compound & symmetry & method & remark & energy of mixing from AuAg2Sn and CuAg2Sn in the P4/mmm structure [meV/atom] \\
\hline
Cu$_2$AuAg$_6$Sn$_3$ & C2/m, #12 & DFT-LDA & doubtful: it includes the strain energy of another functional's geometry & 6.446 \\
CuAu$_2$Ag$_6$Sn$_3$ & C2/m, #12 & DFT (r2SCAN) & doubtful: the cell and its end members may not have kept one structure & 5.230 \\